Simulation summary

Formula	Space group	System	Theory	Distance between Re and its nearest neighbor N in the +4 charge state [Å]	off-center displacement of Re (charge state +4) [Å]	Distance between Re and its nearest neighbor N in the +3 charge state [Å]	off-center displacement of Re (charge state +3) [Å]	Distance between Re and its nearest neighbor N in the +2 charge state [Å]	off-center displacement of Re (charge state +2) [Å]
monoclinic Al₃YN₄	#8	Re(Al) defect, chemically ordered alloy, 2a site, 4 N neighbors, mean bond length 1.96 Å	DD-RSH-CAM	1.78	0.11	1.80	0.08	1.83	0.09